DFT results

CO4Si (space group #216) by DFT (PBEsol) -> mean electron mass 0.64 m_e
Ge3N8Si3 (space group #6) by DFT-LDA -> mean electron mass 0.44 m_e
O8Ti3Zr (space group #21), +2.4% equibiaxial strain in (100) by DFT (PBEsol) -> mean electron mass 0.68 m_e
LaYO3 (space group C2/m) by DFT (PBEsol) (remark: doubtful) -> mean electron mass 1.31 m_e
F4HgRb2 (space group #139), at 1.5 GPa by r2SCAN meta-GGA -> mean electron mass 0.61 m_e
Al2TaNbO8 (space group Cm), +0.75% biaxial strain in the (001) plane by DFT (PBE) -> mean electron mass 1.60 m_e
alpha-NaOH (space group Cmcm), -0.5% uniaxial strain along [100] by WC -> mean electron mass 0.49 m_e
half-Heusler LiMgP (space group F-43m) by DFT (PBE) -> mean electron mass 0.32 m_e